Simulation summary

Q: What does LC-ωPBE-D3(BJ)/SMD//B3LYP-D4 give for the reaction of NH2OH, via its O atom, with the SiO2 cluster model Si(OH)2F-OSiH3 that breaks the Si–O bond in aqueous solution (3 further explicit waters, etchant at 1 mol/L, associative path) (remark: this method missed its lab check)?
A: The Gibbs energy of the product complex relative to the separated reactants (25 °C) is 17.8 kJ/mol.

Task: estimate the r2SCAN-D4/SMD//B3LYP-D4 result for the aqueous cleavage of the Si-O bond of Si(OH)3-OH by HF2⁻ (3 further explicit waters, etchant at 1 mol/L, associative path) (remark: this method missed its lab check).
Answer: Gibbs energy of the product complex relative to the separated reactants (25 °C) -11.9 kJ/mol